First-principles data

r2SCAN predicts that In [I4/mmm] (body-centred tetragonal structure, in tension along [001], other stresses relaxed) (remark: in r2SCAN the structure is unstable, or nearly so, even before it's strained) has a spacing of the In-In neighbours stretched most by the load at 0% strain in tension of 3.401 angstrom, a spacing of the In-In neighbours stretched most by the load at 1% strain in tension of 3.413 angstrom, a spacing of the In-In neighbours stretched most by the load at 2.5% strain in tension of 3.432 angstrom, a spacing of the In-In neighbours stretched most by the load at 5% strain in tension of 3.467 angstrom, a spacing of the In-In neighbours stretched most by the load at 7.5% strain in tension of 3.504 angstrom and a spacing of the In-In neighbours stretched most by the load at 10% strain in tension of 3.543 angstrom.